Computed values

crystal; symmetry; system; functional; remark; result
MgYAu2Zn2; P-3m1; -; PET-MAD-S 1.6 (machine-learned potential); -; lowest optical-branch frequency at the BZ center (negative for an imaginary mode) 62.17 cm⁻¹
Ba2Au4ZnGa3; C222; substitutional Pb on the Ga site (4-fold site), 1/9 substitution; PET-MAD-S 1.6 (machine-learned potential); -; substitution energy E_sub 0.3 eV
Sc6Ag5Sn (001); Immm; 7.2 Å thick film; rev-vdW-DF2; -; density of states within about 0.2 eV of the Fermi energy 1.219 states/eV per atom
TiMoSeTe3; P-1; neutral Se vacancy, supercell size: 24 atoms, reference: pure elements; r²SCAN+rVV10; -; formation energy E_f 2.5 eV
kesterite Cu2ZnSnSe4; -; substitutional Zr on the Cu site (site 2 of 2), 1/10 substitution; PET-OMAD-S+D3(BJ) (machine-learned potential); -; substitution energy E_sub -0.1 eV
TiTa2NbC3; R3m; neutral Ti-on-Ta antisite (site 1 of 2), 28 atoms/cell; r2SCAN; -; "average outward breathing displacement of the defect's nearest neighbours -0.015 Å; maximum host-atom displacement 0.022 Å"
BaRhPd2Ga4 (11-20); R-3m; 8.5 Å thick film; HSE06; doubtful: it includes the strain energy of another functional's geometry; E_surf 0.9 J m-2
Cr3Rh7; C2/m; -; MACE-MPA-0 (machine-learned potential); not the ground state; lowest optical-branch frequency at the BZ center (negative for an imaginary mode) 101.5 cm⁻¹